Computed values

Calculations on the Σ13 (510)[001] symmetric tilt grain boundary in fluorite CoSi2 with r2SCAN + Landauer transport (remark: this method missed its lab check on pure metals' clean boundaries) yield a resistance–area product (RA) of 1.53 fΩ m², a mean probability of electron backscattering at the interface of 54.9 % and a G/A (Landauer) of 0.3579 ×10¹⁵ S/m².

With r2SCAN + Landauer transport, we obtain for the hcp Ru(0001) / Zr-terminated CuAl2-type Zr2Si(110) junction (stack order bottom → top, 4:1 coincidence-lattice match, strained by at most 1%, twist angle 27° between consecutive crystals' close-packed rows) (remark: this method missed its lab check on sharp joins of pure metals; an idealized interface) a resistance–area product (RA) of 4.83 fΩ m², a mean electron reflection probability for incidence from the lower Ru of 91.2 %, a mean electron reflection probability for incidence from the upper Zr2Si of 50.4 % and a G/A (Landauer) of 0.1467 ×10¹⁵ S/m².

With r2SCAN + Landauer transport, we obtain for the rock-salt ZrN(001) / fcc Ir(111) junction (listed from the bottom up, matched at 3:5 surface cells, strained by up to 1.3%, each crystal's close-packed rows turned from the last one's by 14°) (remark: this method missed its lab check on sharp joins of pure metals; an idealized interface) a resistance–area product (RA) of 9.70 fΩ m², an avg. electron reflectance as seen from the bottom ZrN side of 90.9 %, a 1 − T̄ for electrons incident from the upper Ir (T̄ = mean transmission probability) of 95.0 % and a G/A (Landauer) of 0.09583 ×10¹⁵ S/m².

Calculations on the Σ59 (553)[1-10] symmetric tilt grain boundary in fcc Ir with PBEsol + spin-orbit coupling + Landauer transport (remark: the same calculation in r2SCAN missed its lab check) yield a resistance–area product (RA) of 0.592 fΩ m², a mean probability of electron backscattering at the interface of 52.3 % and a G/A (Landauer) of 0.8837 ×10¹⁵ S/m².

With r2SCAN + Landauer transport, we obtain for the fcc Rh(111) / about 10 Å of melt-quenched Ta3SiN2 / fcc Rh(111) junction (mean of 3 small samples, listed from the bottom up, close-packed rows parallel, the two leads aligned) (remark: this method missed its lab check on sharp joins of pure metals; a learned potential made the glass) a resistance–area product (RA) of 3.60 fΩ m².

Calculations on the fcc Rh(111) / melt-quenched TaN (≈ 5 Å) / fcc Rh(111) trilayer (lowest-energy of 3 small samples, listed bottom to top, close-packed rows parallel, both leads aligned) with LAK + Landauer transport (remark: the same calculation in r2SCAN missed its lab check on sharp joins of pure metals; a learned potential made the glass) yield a resistance–area product (RA) of 3.66 fΩ m², a mean probability of electron backscattering at the interface of 89.2 % and a G/A (Landauer) of 0.2433 ×10¹⁵ S/m².

With LAK + Landauer transport, we obtain for the Σ9 (114)[1-10] symmetric tilt grain boundary in bcc Ta (remark: the same calculation in r2SCAN missed its lab check; may include another fault beside the boundary; may depend on the cell's size) a resistance–area product (RA) of 1.37 fΩ m², a mean probability of electron backscattering at the interface of 69.5 % and a G/A (Landauer) of 0.5090 ×10¹⁵ S/m².

Calculations on the twin boundary on (212) in C11b MoSi2 with r2SCAN + Landauer transport (remark: this method missed its lab check on pure metals' clean boundaries; sensitive to the cell, as the crystal has few channels) yield a resistance–area product (RA) of 12.5 fΩ m², a mean probability of electron backscattering at the interface of 60.9 % and a G/A (Landauer) of 0.04865 ×10¹⁵ S/m².

Calculations on the Mo/MoO2/Mo via interface, bcc (110) on both sides, with ≈4 Å of melt-quenched MoO2 (averaged over 3 small configurations, listed bottom upward, close-packed rows parallel) with r2SCAN + Landauer transport (remark: this method missed its lab check on sharp joins of pure metals; a learned potential made the glass; the film has reacted with the leads) yield a resistance–area product (RA) of 3.53 fΩ m².

Calculations on the antiphase boundary on (1 1 0) with displacement vector 1/2[1 -1 0] in L12 Al3Lu with PBEsol + Landauer transport (remark: the same calculation in r2SCAN missed its lab check on pure metals' clean boundaries) yield a resistance–area product (RA) of 1.40 fΩ m², a mean probability of electron backscattering at the interface of 45.7 % and a G/A (Landauer) of 0.3266 ×10¹⁵ S/m².

Calculations on the Σ7 (321)[-111] symmetric tilt grain boundary in fluorite NiSi2 with LAK + Landauer transport (remark: the same calculation in r2SCAN missed its lab check on pure metals' clean boundaries) yield a resistance–area product (RA) of 4.43 fΩ m², a mean probability of electron backscattering at the interface of 70.2 % and a G/A (Landauer) of 0.1586 ×10¹⁵ S/m².

With LAK + Landauer transport, we obtain for the bcc W(110) / 4 atomic planes of W2N (fcc metal with ordered N in half of its octahedral holes)(001) / bcc W(110) junction (bottom-to-top order, 8:3:8 commensurate interface supercell (surface cells per layer), max. strain 3%, layer-to-layer twist of close-packed rows 8°, then 8°) (remark: the same calculation in r2SCAN missed its lab check on sharp joins of pure metals; an idealized interface; a layer is distorted or partly rebuilt; a lower structure may exist) a resistance–area product (RA) of 2.94 fΩ m², a mean probability of electron backscattering at the interface of 67.6 % and a G/A (Landauer) of 0.2295 ×10¹⁵ S/m².

With LDA + Landauer transport, we obtain for the B20-CoSi(001)/Cl (7.8 nm⁻²)/B20-CoSi(001) structure (stacking from bottom to top, close-packed rows parallel) (remark: the same calculation in r2SCAN missed its lab check on sharp joins of pure metals; an idealized interface; sensitive to the cell, as the crystal has few channels; its magnetic state is unsure) a resistance–area product (RA) of 61.3 fΩ m², a mean probability of electron backscattering at the interface of 82.7 % and a G/A (Landauer) of 0.01348 ×10¹⁵ S/m².

Calculations on the Σ43 (556)[1-10] symmetric tilt grain boundary in bcc Nb with PBEsol + Landauer transport (remark: the same calculation in r2SCAN missed its lab check; a lower structure may exist) yield a resistance–area product (RA) of 0.465 fΩ m², a mean probability of electron backscattering at the interface of 46.8 % and a G/A (Landauer) of 1.006 ×10¹⁵ S/m².

With PBEsol + Landauer transport, we obtain for the Σ21 (111) twist grain boundary in fcc Al (remark: the same calculation in r2SCAN missed its lab check) a resistance–area product (RA) of 0.227 fΩ m², a mean probability of electron backscattering at the interface of 25.1 % and a G/A (Landauer) of 1.104 ×10¹⁵ S/m².

Calculations on the rock-salt TiN(001) / Al-terminated θ-CuAl2(110) junction (stack order bottom → top, 12:5 coincidence-lattice match, strained by at most 2.2%, twist angle 16° between consecutive crystals' close-packed rows) with LAK + Landauer transport (remark: the same calculation in r2SCAN missed its lab check on sharp joins of pure metals; an idealized interface; may not be converged; a lower structure may exist) yield a resistance–area product (RA) of 2.05 fΩ m², an avg. electron reflectance as seen from the bottom TiN side of 71.1 %, a mean electron reflection probability for incidence from the upper CuAl2 of 62.9 % and a G/A (Landauer) of 0.3275 ×10¹⁵ S/m².

With PBEsol + Landauer transport, we obtain for the Σ39 (111) twist grain boundary in fcc Rh (remark: the same calculation in r2SCAN missed its lab check) a resistance–area product (RA) of 0.297 fΩ m², a mean probability of electron backscattering at the interface of 39.5 % and a G/A (Landauer) of 1.329 ×10¹⁵ S/m².

With LAK + Landauer transport, we obtain for an Al-rich APB in CsCl-structure ScAl, boundary plane (1 0 0), APB vector 1/2[1 -1 1] (remark: the same calculation in r2SCAN missed its lab check on pure metals' clean boundaries; without spin, though a magnetic state lies lower) a resistance–area product (RA) of 2.22 fΩ m², a mean probability of electron backscattering at the interface of 45.2 % and a G/A (Landauer) of 0.2038 ×10¹⁵ S/m².

With PBEsol + Landauer transport, we obtain for the boundary in a bicrystal of WC-type MoP twinned on (30-34) (remark: the same calculation in r2SCAN missed its lab check on pure metals' clean boundaries) a resistance–area product (RA) of 2.12 fΩ m², a mean probability of electron backscattering at the interface of 60.5 % and a G/A (Landauer) of 0.2847 ×10¹⁵ S/m².

Calculations on the L12 Al3Sc(111) / 7 atomic planes of Ta-terminated rock-salt TaN(111) / L12 Al3Sc(111) junction (layers given from bottom to top, coincidence supercell of 4:13:4 surface cells, strain ≤ 2.1%, close-packed directions rotated by 14° then 14° from one crystal to the next, leads in twin orientation) with r2SCAN + Landauer transport (remark: this method missed its lab check on sharp joins of pure metals; an idealized interface) yield a resistance–area product (RA) of 3.77 fΩ m², a mean probability of electron backscattering at the interface of 67.0 % and a G/A (Landauer) of 0.1775 ×10¹⁵ S/m².

Calculations on the O-decorated (6.8 atoms/nm²) fcc Cu(111)/hcp Ru(0001) interface (stack order bottom → top, 13:12 coincidence-lattice match, strained by at most 1.4%, twist angle 16° between consecutive crystals' close-packed rows) with LAK + Landauer transport (remark: the same calculation in r2SCAN missed its lab check on sharp joins of pure metals; an idealized interface; a lower structure may exist) yield a resistance–area product (RA) of 1.36 fΩ m², a mean electron reflection probability for incidence from the lower Cu of 57.2 %, a 1 − T̄ for electrons incident from the upper Ru (T̄ = mean transmission probability) of 72.6 % and a G/A (Landauer) of 0.4762 ×10¹⁵ S/m².

Calculations on the W-terminated WC-type WC(0001) / fcc Rh(111) junction (stack order bottom → top, 13:16 coincidence-lattice match, strained by at most 1.2%, twist angle 14° between consecutive crystals' close-packed rows) with LAK + Landauer transport (remark: the same calculation in r2SCAN missed its lab check on sharp joins of pure metals; an idealized interface; sensitive to the cell, as the crystal has few channels; a lower structure may exist) yield a resistance–area product (RA) of 7.21 fΩ m², an avg. electron reflectance as seen from the bottom WC side of 43.5 %, a 1 − T̄ for electrons incident from the upper Rh (T̄ = mean transmission probability) of 95.7 % and a G/A (Landauer) of 0.09657 ×10¹⁵ S/m².

Calculations on the bcc Mo(110) / 12.5 Si atoms per nm² / bcc Mo(110) junction (listed from the bottom up, close-packed rows parallel) with PBEsol + Landauer transport (remark: the same calculation in r2SCAN missed its lab check on sharp joins of pure metals; an idealized interface; a lower structure may exist) yield a resistance–area product (RA) of 1.40 fΩ m², a mean probability of electron backscattering at the interface of 62.6 % and a G/A (Landauer) of 0.4461 ×10¹⁵ S/m².

Calculations on the asymmetric 59° grain boundary (-9 3 4)/(7 -1 -16) in C11b WSi2 with PBEsol + Landauer transport (remark: the same calculation in r2SCAN missed its lab check on pure metals' clean boundaries; a lower structure may exist; sensitive to the cell, as the crystal has few channels) yield a resistance–area product (RA) of 20.0 fΩ m², an average probability that an electron coming from the (-9 3 4) grain is reflected of 73.4 %, an average probability that an electron coming from the (7 -1 -16) grain is reflected of 77.7 % and a G/A (Landauer) of 0.03784 ×10¹⁵ S/m².

With PBEsol + Landauer transport, we obtain for the Σ57 (871)[-111] symmetric tilt grain boundary in bcc W (remark: the same calculation in r2SCAN missed its lab check) a resistance–area product (RA) of 0.932 fΩ m², a mean probability of electron backscattering at the interface of 45.4 % and a G/A (Landauer) of 0.4874 ×10¹⁵ S/m².

Calculations on Cu substituting for Al at the asymmetric 31° grain boundary (-5 -3 4)/(-3 2 1) in θ-CuAl2 (lowest-energy of the configurations sampled, 7.25 antisite atoms nm⁻²) with r2SCAN + Landauer transport (remark: this method missed its lab check on pure metals' clean boundaries; may depend on the cell's size) yield a resistance–area product (RA) of 1.34 fΩ m², an average probability that an electron coming from the (-5 -3 4) grain is reflected of 56.5 %, an average probability that an electron coming from the (-3 2 1) grain is reflected of 55.2 % and a G/A (Landauer) of 0.4182 ×10¹⁵ S/m².

With r2SCAN + Landauer transport, we obtain for the Cu/Cu via interface, fcc (111) on both sides, with 3 C atoms/nm² at the interface (aligned leads with parallel close-packed rows, layers given bottom to top) (remark: this method missed its lab check on sharp joins of pure metals; an idealized interface) a resistance–area product (RA) of 0.305 fΩ m², a mean probability of electron backscattering at the interface of 25.4 % and a G/A (Landauer) of 0.8321 ×10¹⁵ S/m².

Calculations on the superlattice extrinsic stacking fault on (1 1 1) with displacement vector 1/3[-1 -1 2] on each of two planes in L12 Al3Li with PBEsol + Landauer transport (remark: the same calculation in r2SCAN missed its lab check on pure metals' clean boundaries) yield a resistance–area product (RA) of 0.433 fΩ m², a mean probability of electron backscattering at the interface of 28.5 % and a G/A (Landauer) of 0.6575 ×10¹⁵ S/m².

Calculations on the fcc Rh(111) / 4 atomic planes of CsCl-type RuAl(110) / fcc Rh(111) junction (stack read upward, surface meshes matched 10:5:10 by count, imposed strain up to 3.2%, close-packed rows and the two electrodes each aligned) with r2SCAN + Landauer transport (remark: this method missed its lab check on sharp joins of pure metals; an idealized interface; it has moments that may be an artifact) yield a resistance–area product (RA) of 1.82 fΩ m², a mean probability of electron backscattering at the interface of 80.0 % and a G/A (Landauer) of 0.4408 ×10¹⁵ S/m².

Calculations on the fcc Cu(111) / one sheet of 2H-MoS2 / fcc Cu(111) junction (listed from the bottom up, matched at 19:12:19 surface cells, strained by up to 0.1%, each crystal's close-packed rows turned from the last one's by 7° then 7°, the two leads twinned, taking the sheet's zigzag rows) with LAK + Landauer transport (remark: the same calculation in r2SCAN missed its lab check on sharp joins of pure metals; an idealized interface) yield a resistance–area product (RA) of 2.00 fΩ m², a mean probability of electron backscattering at the interface of 69.2 % and a G/A (Landauer) of 0.3454 ×10¹⁵ S/m².

Calculations on the C40-NbSi2(0001)/O (3.3 nm⁻²)/C40-NbSi2(0001) structure (stacking from bottom to top, close-packed rows parallel) with LAK + Landauer transport (remark: the same calculation in r2SCAN missed its lab check on sharp joins of pure metals; an idealized interface; a lower structure may exist) yield a resistance–area product (RA) of 2.12 fΩ m², a mean probability of electron backscattering at the interface of 41.8 % and a G/A (Landauer) of 0.1975 ×10¹⁵ S/m².

With LDA + Landauer transport, we obtain for the Σ9 (552)/(-1-12)[1-10] asymmetric tilt grain boundary in CsCl-type RuAl (remark: the same calculation in r2SCAN missed its lab check on pure metals' clean boundaries; its magnetic state is unsure) a resistance–area product (RA) of 1.26 fΩ m², an average probability that an electron coming from the (552) grain is reflected of 63.5 %, an average probability that an electron coming from the (-1-12) grain is reflected of 63.2 % and a G/A (Landauer) of 0.5033 ×10¹⁵ S/m².